Simulation summary

r²SCAN predicts that an O atom (bonded to 2 In and 1 Ga; 3.67 Å from the defect) at an O vacancy (charge +2; the missing O was bonded to 1 In and 3 Zn; nearest metals Zn at 1.9 Å, Zn at 2.1 Å, In at 2.6 Å, Zn at 2.9 Å and Ga at 3.3 Å) in amorphous InGaZnO4 (cooled at 270 K/ps) (remark: such values missed their lab check; a learned potential made the glass; includes a lasting rearrangement of the glass) has a C_Q(¹⁷O) of 4.39 MHz and a quadrupolar asymmetry of 0.70.
GGA-PBEsol predicts that the band of the symmetric Hf-Cl stretch of Cl bonded to Hf (one mode per cell) at the reacting site after the step O-H* + HfCl4 → O-HfCl3* + HCl on dried amorphous SiO2, with strained, exposed Si and 1.4 free OH per nm² (1.5 nm² cell) (remark: not checked against measurements; one small patch, and a learned potential made the glass; the product may have lower forms) has an IR intensity per cell with the field normal to the surface of 2.1 km/mol.
RPBE ΔSCF on r2SCAN+rVV10 geometries gives a Cl atom (bonded to Al, and to Ru of the surface) of intact adsorbed AlCl3 on Ru(0001) surface with a 1/4 ML p(2×2) oxygen adlayer in hcp hollow sites (adsorbate coverage of 0.99 per nm²) (remark: not checked against measurements) a Cl 2p3/2 binding energy shift relative to Cl bonded to Al in gas-phase AlCl3 (work function of the adsorbate-free surface added) of -2.50 eV.
r2SCAN on HSE06 geometries gives N on O's site next to N on O's site in monoclinic HfO2 [P21/c] (charge +2, spin 1, on the O site with 3 Hf at a mean 2.08 Å and the O site with 3 Hf at a mean 2.08 Å, about C1 symmetry, nucleus: O with 4 Hf at 2.12 to 2.33 Å, 2.85 Å from the atom with the most spin) a nuclear quadrupole coupling constant of ¹⁷O of -0.55 MHz and a ∫(ρ↑ − ρ↓) dV over the atom's Voronoi cell of 0.017 electrons.
r2SCAN+rVV10 on rev-vdW-DF2 geometries gives an ordered monolayer of the amine C10H6F17N (R-NH2 → RNH2*, R = 1H,1H,2H,2H-perfluorodecyl) on bare (110)-oriented molybdenum surface (remark: this kind of calculation missed its lab check) a molecular areal density of lowest energy per molecule (candidates 2.38, 2.86 and 3.58) of 2.38 molecules/nm².
rev-vdW-DF2 gives an ordered monolayer of the alkyne C8H6 (Si-H* + R-C≡CH → Si-CH=CHR*, R = phenyl) on Si(100)-(2×1), with one H on each dimer atom (3.38 molecules per nm², 2 per cell) a mean molecule–substrate bond count of 1 per molecule and a mean bond length between adsorbate C and surface Si of 1.87 angstrom.